Computed values

## one Cl atom on free-standing monolayer 1H-MoS2 with one S vacancy in the upper face
HSE06-D3(BJ) on r2SCAN+rVV10 geometries results
remark: barely checked against measurements
E(host) + E(free atom) − E(host + atom) at the lowest-energy site: 3.55 eV
formation energy at the deepest site with ½ Cl2 as reference: -2.24 eV
change in adsorption energy from the pristine sheet to the deepest site, negative if more strongly bound: -2.76 eV

## formation of Al* and N(CH3)3* from Al(N(CH3)3)* over the Al-terminated (10-11) facet of Ni2Al3
r2SCAN+rVV10//rev-vdW-DF2 results
remark: this method puts whole depositions too far uphill
surface reaction energy ΔE, each adsorbate in its own cell: -0.04 eV

## OH⁻/N(CH3)4⁺ etching of the Si-H bond of the SiH(GeH3)2-H cluster (model for SiGe) in water, with 3 extra waters treated explicitly, 1 mol L⁻¹ preassembled etchant, via an associative path other than the lowest path identified
PBE0-D3(BJ)/SMD//B3LYP-D4 results
remark: this method missed its lab check
ΔG‡(25 °C, largest rise from reactants or any earlier minimum): 73.1 kJ/mol

## 2H-AlN, Os at the Al position, N↑ − N↓ equivalent to 2 μB at q = +3 and 1 μB at q = +2
DD-r2SCAN results
remark: such values missed their lab check
emission bandwidth at 0 K for electron capture by a center of charge +3: 0.47 eV

## HfZrO4 [Pc], Sr on Hf's site next to Ti on Hf's site, an ordered alloy, in its lowest form at each charge
DD-r2SCAN results
remark: the pair may not be bound; the supercell may bias an open shell's anisotropy; not checked against measurements
gradient of formation energy against tensile biaxial strain, (001) plane, charge -3, p-type limit (E_F at VBM): -257 meV/%
slope of defect formation energy vs. tensile strain, uniaxial stress along [100], charge -3, Fermi level at the valence band edge: -29 meV/%

## rock-salt MgO, Rh at the Mg position, charge 0, spin 1/2, about D4h symmetry
DD-PBE0 on HSE06 geometries results
total magnesium spin population: 0.00 electrons
total oxygen spin population: 0.20 electrons
total rhodium spin population: 0.79 electrons

## amorphous In-Zn oxide (In:Zn = 1:2), O atom (neighbours Zn at 1.93 Å (which has 4 O), In at 2.05 Å (5 O), In at 2.13 Å (6 O); 3.23 Å from the defect) at an O vacancy (charge +2; the missing O was bonded to 3 Zn; nearest metals Zn at 2.1 Å, Zn at 2.2 Å, Zn at 2.8 Å, Zn at 2.8 Å and Zn at 3.2 Å)
LAK with a full core hole on r2SCAN geometries results
remark: such values missed their lab check; a learned potential made the glass
ΔE_onset (O K-edge XAS, relative to the same atom without the defect): -0.34 eV
centre-of-gravity shift of the O K-edge absorption spectrum with respect to the same atom in the defect-free cell: 0.02 eV

## Hf0.5Zr0.5O2:Ca (Pca2₁, 6.25% cation-site substitution, 3.12% of O sites vacant for charge balance), 0% biaxial strain relative to the polar phase's (111) plane, lowest-energy orientation for this phase, one Hf15Zr15Ca2O62 SQS cell
r2SCAN+rVV10 results
average effective coordination number of Ca: 5.9
mean bond distance of Ca to its bonded neighbours: 2.309 Å
average effective coordination number of Hf: 6.6
mean bond distance of Hf to its bonded neighbours: 2.125 Å
average effective coordination number of Zr: 6.5
mean bond distance of Zr to its bonded neighbours: 2.139 Å

## HCOOH* → HCO* + OH* on CO/Ir(111) (CO precoverage = 7.8 nm⁻²), periodic surface cell of 1.03 square nanometres
r2SCAN+rVV10//rev-vdW-DF2 results
remark: not checked against measurements; the layer rearranges into a higher form than its reference, and a lower one may exist
surface reaction energy ΔE, each adsorbate in its own cell: 0.38 eV

## hafnon (HfSiO4), Co at the Hf position, N↑ − N↓ equivalent to 5 μB at q = 0 and 4 μB at q = -1
r²SCAN results
remark: the carrier changes its orbital on the way; from an extrapolated curve; such barriers missed their lab check, and real ones can be far lower
classical hole capture barrier at charge -1 from the configuration coordinate diagram: 0.00 eV
Marcus barrier height for hole trapping at the defect with charge -1: 0.00 eV

## bare Au(111), ordered monolayer of the sulfonic acid C4H10O3S (R-SO3H → RSO3* + ½ H2, R = butyl), 3.43 molecules per nm², 1 per cell
rev-vdW-DF2 results
remark: this kind of calculation missed its lab check; without the herringbone reconstruction
monolayer thickness (top atom of the uncoated surface to top atom of the molecules, excluding H): 6.3 Å

## rearranged form of fluorinated α-Al2O3(1-102), with terminal F and bridging F, after replacing 4.9 O per nm² by 2 F each, in-plane supercell area: 1.22 nm2
r2SCAN+rVV10 results
remark: a rebuilt layer, which a real surface needn't reach; from a provisional projection
arithmetic mean of the F-Al ICOHP over added F atoms bonded to 2 Al: -5.19 eV
ICOBI-derived mean bond order of F–Al bonds formed by added F having 2 Al in the first coordination shell: 0.37